First-principles data

Sc₄TiVPd₆ [C2/m]; AM05; net magnetic moment: 0.26 μB per atom
Pt₄Ni₆LiAu [I4/mmm]; TM; net magnetic moment: 0.39 μB per atom
MnVSe₄ [P2/m]; r2SCAN+rVV10; net magnetic moment: 0.70 μB per atom
Cr5Al4Si [P4/mmm]; DFT-PBEsol; net magnetic moment: 1.09 μB per atom